RPBE at r2SCAN's lattice run on magnesia in Fm-3m, No. 225, H–Al complex (H_i–Al_Mg), charge 0, Cs symmetry, local vibrational mode: the highest of 4 finished: harmonic wavenumber (78-site cell, one k-point) = 1818 cm-1
r2SCAN + transition-state theory with a kT/h prefactor run on V_O near the SiO2/polar-face 4H-SiC interface (model 3), 1.9 Å into the amorphous SiO2 from interface 1, the Si face, (0001), of 4H-SiC against SiO2, total charge 0, reaction: Si-Si + H2 → Si-H + H-Si (remark: one path at one site in one model; not checked against measurements) finished: log10 of the zero-point-corrected reverse rate per second (at 125 °C) = -18.5, log10 of the zero-point-corrected reverse rate per second (at 400 °C) = -5.4
HSE06 on r2SCAN geometries run on amorphous GaZnO_x (Ga/Zn = 5/1), Ga atom (bonded to 5 O; 2.84 Å from the defect) at interstitial H (charge -1; as a hydroxyl; nearest metals Ga at 2.5 Å, Ga at 2.8 Å, Ga at 2.8 Å, Ga at 2.8 Å and Zn at 3.2 Å) (remark: such values missed their lab check; a learned potential made the glass; metals trap two of the electrons) finished: quadrupole coupling C_Q of ⁷¹Ga = 7.4 MHz
ωB97X-D3(BJ) run on product complex of the gas-phase protolysis Ta((CH3)3CN)(N(CH3)2)3 + HI → Ta((CH3)3CN)(N(CH3)2)2I + HN(CH3)2, singlet finished: Ta-N distance (bond that the reaction breaks) = 2.42 Å, Ta-N Mayer bond order (bond that the reaction breaks) = 0.34, H-I distance (bond that the reaction breaks) = 2.93 Å, H-I Mayer bond order (bond that the reaction breaks) = 0.00, Ta-I distance (bond that the reaction forms) = 2.80 Å, Ta-I Mayer bond order (bond that the reaction forms) = 0.87
r²SCAN run on amorphous In-Zn oxide (In:Zn = 2:1), O atom (bonded to 3 In at 2.05 to 2.11 Å), defect-free, quenched sample 4 (remark: such values missed their lab check; a learned potential made the glass) finished: quadrupole coupling C_Q of ¹⁷O = 3.65 MHz, field-gradient asymmetry η = 0.31
rev-vdW-DF2 run on reaction AlH(CH3)2* → Al(CH3)2* + H* on Al-terminated θ-CuAl2(001) precovered with 2.2 dmap per nm², 1.83 nm² cell, dmap: 1-dimethylamino-2-propoxide (remark: the surface itself rearranges) finished: Al-H distance in the transition state (breaking bond) = 2.30 Å, magnitude of the transition state's imaginary frequency (rigid slab) = 130 cm-1, net Bader charge on the adsorbate in the transition state = -1.06 e, zero-point correction to the forward barrier = -0.08 eV
LC-ωPBE-D3(BJ)/SMD//B3LYP-D4 with no outer waters run on aqueous conversion of [Ti(HPO4)2(OH)2(H2O)]²⁻ (distorted octahedral, singlet, ligand bound by 3 phosphoryl O, protonated at phosphoryl O ×2) to [Ti(HPO4)2(OH)2]²⁻ (octahedral, singlet, ligand bound by 4 phosphoryl O, protonated at phosphoryl O ×2), balanced by liquid water; ligand, in any protonation state: phosphate (remark: not checked against measurements) finished: standard Gibbs energy change at 25 °C = -12.0 kJ/mol
r²SCAN run on amorphous mixed oxide of indium, gallium and zinc in the atomic proportions 4:2:3, O atom (bonded to 4 In; 2.38 Å from the defect) at an O vacancy holding one H (charge -1; as H on metal; the missing O was bonded to 3 In and 1 Zn; nearest metals In at 2.0 Å, In at 2.0 Å, Zn at 2.3 Å, In at 2.7 Å and Zn at 3.2 Å) (remark: such values missed their lab check; a learned potential made the glass; it may ionize in a larger cell; metals trap two of the electrons, and in HSE06 such forms are almost never as stable as charge +1) finished: quadrupole coupling C_Q of ¹⁷O = -4.43 MHz, field-gradient asymmetry η = 0.69
harmonic transition-state theory on RPBE//rev-vdW-DF2 run on Rh(acac)(CO)2* → Rh(CO)2* + acac* on Rh(211) with 4.5 Si per nm² preadsorbed, 1.78 nm² cell, acac: acetylacetonate (remark: the saddle has no imaginary mode on a rigid slab; an earlier saddle may be higher; may be too fast, as any rise to the separated fragments isn't counted) finished: log10 of the forward rate constant in s⁻¹ (200 °C) = 8.2, log10 of the forward rate constant in s⁻¹ (300 °C) = 8.9, log10 of the forward rate constant in s⁻¹ (400 °C) = 9.5, log10 of the reaction probability per collision from the gas (300 °C) = -4.3
r2SCAN+rVV10 run on a single Ta adatom at a B step (with a triangular microfacet) of Re(0001) finished: energy at the step's foot relative to the terrace = -1.085 eV
rev-vdW-DF2 run on α-cristobalite SiO2(101) with 4.9 single silanols per nm², band of the antisymmetric C-H stretch of CH3 bonded to Si (6 modes per cell) at the reacting site before the step O-SiMe3* + [AlMe2(OiPr)]2 → O-Al2Me3(OiPr)2* + SiMe4 (earlier: SiMe3(NMe2) binds at O-H and loses NMe2 as HNMe2), 1.6 nm² cell finished: mean length of the stretching bonds = 1.103 Å
HSE run on an N vacancy near the interface of Si3N4 on GaN(1-100), 1.6 Å into the GaN from interface 2, at a site bonded to 4 Ga (remark: one site in one model; a metastable level; this method missed its lab check) finished: vertical level above valence band of GaN (charge +2 to +1) = 1.71 eV, relaxation energy after the vertical transition (charge +2 to +1) = 1.00 eV, mass-weighted displacement ΔQ between the charge states (+2/+1) = 3.9 amu^½ Å
r²SCAN run on amorphous In-Ga oxide (In:Ga = 2:1), O atom (bonded to 3 In and 1 Ga; 3.09 Å from the defect) at an O vacancy (charge 0; the missing O was bonded to 4 In; nearest metals In at 1.6 Å, In at 2.2 Å, In at 2.2 Å, In at 2.6 Å and In at 3.6 Å) (remark: such values missed their lab check; a learned potential made the glass) finished: quadrupole coupling C_Q of ¹⁷O = 3.01 MHz, field-gradient asymmetry η = 0.70
PBEsol ΔSCF on r2SCAN+rVV10 geometries run on OH-terminated anatase TiO2(001) (4.7 terminal OH nm⁻²), Si atom (bonded to 4 F, and to O of the surface) of intact adsorbed SiF4, coverage 0.78 per nm² (remark: not checked against measurements; the real surface's full reconstruction is left out) finished: core-level Si 2p3/2 binding-energy shift (relative to Si bonded to 4 F in gaseous SiF4) = -2.62 eV
one-shot HSE06 on r2SCAN+rVV10 orbitals and geometries run on a free-standing (100) film of 6 cation layers cut from β (C2/m) Ga2O3, indexed on a 12.2 × 3.0 × 5.8 Å cell, 2×1 cell, bare, doped with 1 Mg for Ga and 1 interstitial H per 35 Å² cell, dopants in the second cation layer (remark: the same calculation in r2SCAN+rVV10 missed its lab check) finished: segregation energy from the film's middle (negative if favorable) = -0.029 eV per Mg
ωB97X-D3(BJ) run on the gas-phase ligand exchange SnCl4 + SiF4 → SnCl3F + SiClF3 finished: Sn-F distance (new bond in the first product) = 1.89 Å, Sn-F Mayer bond order (new bond in the first product) = 0.87, Hirshfeld charge on the Sn in the first product = 0.65 e, Si-Cl distance (new bond in the second product) = 2.00 Å, Si-Cl Mayer bond order (new bond in the second product) = 1.28, Hirshfeld charge on the Si in the second product = 0.59 e